1. NiIrSi (Pnma), 193Ir Mössbauer spectrum: DFT-r2SCAN quadrupole splitting (Ir) 1.52 mm/s, field gradient Vzz (Ir) 9.82 ×10²¹ V/m², field gradient's asymmetry (Ir) 0.15
2. Cu$_{2}$HgGeTe$_{3}$S (Cm): r²SCAN+rVV10 rms displacement at 298 K (Cu, a) 0.133 Å, rms displacement at 298 K (Cu, b) 0.132 Å, rms displacement at 298 K (Cu, c) 0.137 Å, rms displacement at 298 K (Hg, a) 0.167 Å, rms displacement at 298 K (Hg, b) 0.141 Å, rms displacement at 298 K (Hg, c) 0.148 Å
3. Nd4Os6O19 (I23): DFT-r2SCAN field gradient Vzz (Os) -20.9 ×10²¹ V/m², field gradient's asymmetry (Os) 0.88, quadrupole coupling size (Os) 436 MHz, highest NQR line (Os) 244 MHz
4. Sc$_{4}$Pt$_{2}$CuAu (R$\bar{3}$m): DFT-r2SCAN field gradient Vzz (Au) -1.55 ×10²¹ V/m², field gradient's asymmetry (Au) 0.00
5. ZrPtSb (Pnma): DFT-r2SCAN field gradient Vzz (Pt) -9.08 ×10²¹ V/m², field gradient's asymmetry (Pt) 0.22
6. HgBeS$_{2}$ (Pna2$_{1}$): DFT-r2SCAN hole polaron mass 1.3 m_e
7. Cu$_{2}$HgSnSe$_{2}$S$_{2}$ (C2): DFT-r2SCAN rms displacement at 298 K (Sn, a) 0.098 Å, rms displacement at 298 K (Sn, b) 0.103 Å, rms displacement at 298 K (Sn, c) 0.103 Å, rms displacement at 298 K (Se, a) 0.111 Å, rms displacement at 298 K (Se, b) 0.109 Å, rms displacement at 298 K (Se, c) 0.108 Å
8. Y$_{2}$Fe$_{2}$Al (Immm): r²SCAN + SOC magnetic anisotropy constant 0.16 MJ/m³, magnetic anisotropy energy 0.051 meV per magnetic atom
9. LiTlNd$_{2}$Mo$_{4}$O$_{16}$ (C2/c), Nd-on-Li antisite ($\mathrm{Nd_{Li}}$), optimal growth conditions for forming the defect: r²SCAN with HSE06 band edges (remark: further charges may be stable) formation energy with Fermi level at valence band top (charge 0) 1.98 eV
10. Ba$_{4}$NiOs$_{2}$O$_{12}$ (R$\bar{3}$m): r²SCAN+U quadrupole coupling size (Os) 117 MHz, highest NQR line (Os) 58.6 MHz
11. Ba$_{2}$Bi$_{2}$O$_{2}$Se$_{3}$ (C2/m): r²SCAN shifted to the HSE06 gap + SOC direct absorption at 589 nm 12 per μm, efficiency of an ideal solar cell 0.5 μm thick by direct absorption 31.1 %
12. FePt$_{6}$Al (P4/mmm): r²SCAN + SOC orbital moments (spins along b, Fe) 0.050 μB, orbital moments (spins along a, Fe) 0.045 μB
13. BaSm$_{2}$FeS$_{5}$ (I4/mcm): DFT-r2SCAN site moments without 4f moments (Fe) 3.21 μB
14. NiPd$_{4}$Pt (P2/m): DFT-r2SCAN field gradient Vzz (Pt) 1.48 ×10²¹ V/m², field gradient's asymmetry (Pt) 0.50
15. Ho$_{2}$BiO$_{2}$ (I4/mmm): DFT-r2SCAN daylight through a 10 nm film 82 %
16. Sr2Cu4GeSb3 (P-4m2): DFT-r2SCAN elastic constant (C44) 18.7 GPa
17. Ag$_{2}$W$_{2}$O$_{7}$ (P$\bar{1}$), Cl on the O site ($\mathrm{Cl_{O}}$), 2i, frac. coords. 0.17 0.51 0.7, atomic μ fixed by the host's decomposition phases: r²SCAN with HSE06 band edges formation energy with Fermi level at valence band top (charge +1) 0.32 eV
18. orthorhombic BiF$_{3}$(101) on hexagonal SrIn$_{2}$P$_{2}$(0001): r²SCAN+rVV10 with HSE06 band edges (remark: this method missed its lab check) conduction offset (film less substrate) -0.04 eV
19. Sr2MgWO6 (I4/m), W vacancy: r²SCAN with HSE06 band edges transition level above valence band (+4/+3) 0.52 eV
20. MgIrCuZn (Pmmm), 193Ir Mössbauer spectroscopy: DFT-r2SCAN quadrupole splitting (Ir) 1.55 mm/s, field gradient Vzz (Ir) 9.22 ×10²¹ V/m², field gradient's asymmetry (Ir) 0.76
21. MgIrZnSi (P$\bar{3}$m1), 193Ir Mössbauer spectroscopy: DFT-r2SCAN quadrupole splitting (Ir) -0.74 mm/s, field gradient Vzz (Ir) -4.83 ×10²¹ V/m², field gradient's asymmetry (Ir) 0.00
22. Ca$_{4}$SiN$_{4}$ (P2$_{1}$/c), mobile electrons: r²SCAN + SOC Seebeck coefficient at 300 K (doping 1e+21 per cm³) -20 μV/K
23. Ca$_{4}$C$_{3}$S (R3m): r²SCAN+rVV10 states at the Fermi level 0.054 per eV per atom
24. K$_{2}$CN$_{2}$ (C2/m), for T = 300 K: DFT-r2SCAN four phonon percent of heat carrying phonons scattering 13, tunnelling percent of conductivity 6
25. GdH2 (Fm-3m): DFT-PBEsol phonon-limited resistivity at 300 K 22 μΩ cm
26. BaAuSb (P$\bar{6}$m2): r²SCAN+rVV10 quadrupole coupling size (Au) 590 MHz, highest NQR line (Au) 295 MHz
27. Ca$_{3}$Pd$_{9}$AuB$_{2}$ (P$\bar{3}$m1), 197Au Mössbauer spectroscopy: DFT-r2SCAN quadrupole splitting (Au) -3.18 mm/s, field gradient Vzz (Au) -30.0 ×10²¹ V/m², field gradient's asymmetry (Au) 0.00
28. Zr2Co2Zn3 (C2/m): r²SCAN + SOC orbital moments (spins along [1 0 −0.53], Zr) 0.003 μB, orbital moments (spins along [1 0 −0.53], Co) 0.061 μB, orbital moments (spins along b, Zr) -0.005 μB
29. GaAl$_{3}$N$_{4}$ (Cm): DFT-r2SCAN (remark: signs depend on the cell's orientation) second-harmonic coefficient (d11) -1.45 pm/V, second-harmonic coefficient (d32) -0.80 pm/V, second-harmonic coefficient (d13) -0.78 pm/V, second-harmonic coefficient (d33) -0.24 pm/V, second-harmonic coefficient (d31) -0.20 pm/V, second-harmonic coefficient (d12) -0.11 pm/V
30. cubic CuBr(100) on tetragonal AlInP$_{2}$(001) [zincblende (100)], coincidence cell 4: r²SCAN+rVV10 with dielectric-dependent hybrid r²SCAN band edges (remark: this method missed its lab check) valence offset (film less substrate) 0.02 eV
31. Ti$_{3}$Cu$_{4}$Si$_{4}$ (Immm): DFT-r2SCAN spin wave stiffness 610 meV Å², exchange stiffness 2.2 pJ/m
32. RbZnBe3F9 (P-6c2), Al on Zn's site, in the growth that favours it most: r²SCAN with HSE06 band edges (remark: further charges may be stable) formation energy with Fermi level in mid gap -0.69 eV